First-principles data

Within PBEsol + dilute-defect thermodynamics, MoSi2 (space group No. 139) (0.2 at% Mo above stoichiometry) (remark: the same calculation in r2SCAN missed its lab check on diffusion in compounds; a lower path may exist; may not be converged with the cell's size) is found to have an effective activation energy of Mo vacancy diffusion along the c axis at 300 °C (formation + migration) of 12.39 eV, a total effective activation energy Qc for diffusion parallel to the c axis by the Mo antisite/vacancy defect pair at 300 °C, sum of formation and migration terms of 2.96 eV, a total effective activation energy Qc for diffusion parallel to the c axis by the Si antisite/vacancy defect pair at 300 °C, sum of formation and migration terms of 19.19 eV, an effective diffusion activation energy parallel to c at 300 °C, divacancy mechanism, including formation and migration terms of 10.26 eV, an Ea,eff for Mo_i-mediated diffusion along [001] at 300 °C (formation + migration) of 8.33 eV and an Ea,eff for Si_i-mediated diffusion along [001] at 300 °C (formation + migration) of 9.17 eV.